{"compound": "BaSr3Sn2S8", "space_group": "C2", "method": "MACE-MPA-0 (machine-learned potential)", "heat of formation [eV atom⁻¹]": -1.41}
{"compound": "tetragonal Y4CNO2", "space_group": "I4/mmm, tetragonal", "method": "OFR2", "remark": "doubtful: it includes the strain energy of another functional's geometry", "heat of formation [eV atom⁻¹]": -2.25}
{"compound": "ZrNbVN3", "space_group": "P6322", "method": "DFT-LDA", "heat of formation [eV atom⁻¹]": -1.43}
{"compound": "trigonal Ta3HfCN3", "space_group": "P3m1, trigonal", "method": "DFT (PBEsol)", "heat of formation [eV atom⁻¹]": -1.24}
{"compound": "orthorhombic In3P2Sb", "space_group": "Imm2, orthorhombic", "method": "optB88-vdW", "heat of formation [eV atom⁻¹]": -0.16}
{"compound": "Nb4GeSn3", "space_group": "P-43m", "method": "TM", "heat of formation [eV atom⁻¹]": 1.32}
{"compound": "cubic PtZnAs", "space_group": "F-43m, cubic", "method": "HSE06 hybrid DFT", "heat of formation [eV atom⁻¹]": -0.45}
{"compound": "trigonal HfW2Si2C5", "space_group": "P3m1, trigonal", "method": "r2SCAN+SOC", "heat of formation [eV atom⁻¹]": 0.18}